Task: estimate the r2SCAN, of the electrons alone, at long wavelengths result for triclinic AlNb2O2(PO4)3 (P1).
Answer: refractive index (RI) 1.605 and double refraction 0.013

Q: What does r²SCAN give for rhombohedral NiSi4 (R-3m)?
A: The E_form is -0.2 eV atom⁻¹.

Q: What does HSE06 with spin-orbit coupling give for monoclinic ordered Hf0.5Ti0.5SeS2 (Pm)?
A: The calculated bandgap energy is 0.7 eV.

Q: What does r2SCAN+U+rVV10 with independent particles and r2SCAN+U+rVV10's gap, where absorption reaches 1 per μm give for orthorhombic W2O5Cl2 (Cmm2) (gap: own, wavelength: 589, thickness: 500) (remark: by direct transitions alone, 0.09 eV above the indirect gap)?
A: The photon energy at α = 1 × 10⁴ cm⁻¹ is 2.13 eV.

Task: estimate the r2SCAN, quasi-harmonic to first order result for rhombohedral Th2CN (R-3m).
Answer: mean linear thermal expansion coefficient at 300 K from r2SCAN 6.3 ×10⁻⁶ K⁻¹, mean linear CTE (300–1000 K, r2SCAN) 6.8 ×10⁻⁶ K⁻¹, average Grüneisen parameter at 300 K (r2SCAN) 1.55 and (∂P/∂T)_V at 300 K (r2SCAN) 3.20 MPa/K

Q: What does r2SCAN+rVV10 give for NaLi3N (P-3m1)?
A: The average volume per atom is 14 Å³ per atom.

Task: estimate the G₀W₀@r2SCAN result for RhAsSe (P213).
Answer: G0W0-corrected r2SCAN minimum direct band gap 1.92 eV and offset of the smallest direct gap above the band gap in G0W0 starting from r2SCAN 0.37 eV

Task: estimate the r²SCAN result for orthorhombic Li3Pd4Pb (Cmmm).
Answer: total magnetic moment per atom 0.0 μB per atom

Q: What does r²SCAN give for triclinic Na2H4Te2O7 (P-1)?
A: The average volume per atom is 13 Å³ per atom.

Q: What does r2SCAN+rVV10 give for orthorhombic ZrNBr (Pmmn)?
A: The calculated smallest direct gap is 2.21 eV.

Q: What does r2SCAN with independent particles and r2SCAN's gap, where absorption reaches 1 per μm give for tetragonal LaZnSbO (P4/nmm)?
A: The photon energy at α = 1 × 10⁴ cm⁻¹ is 1.67 eV.

Task: estimate the r2SCANh result for tetragonal AlCrTe2 (I-42d).
Answer: energy gap at the r²SCANh level 1.93 eV and r²SCANh direct–fundamental gap difference 0.06 eV